Computed values

compound; space group; theory; result
ScCuCaS3; P2_1/m; DFT (r2SCAN); "3d orbital population per Cu atom (occupied states) 9.7; occupied Cu 3d band centre relative to the VBM -2.41 eV; 3d orbital population per Sc atom (occupied states) 1.7; 3p orbital population per S atom (occupied states) 5.0; occupied S 3p band centre relative to the VBM -3.47 eV"
CoHf2Sb; P2_1/m; DFT (r2SCAN); "5p orbital population per Sb atom (occupied states) 3.7; barycentre of the filled part of the Sb 5p band referenced to the Fermi energy -3.88 eV"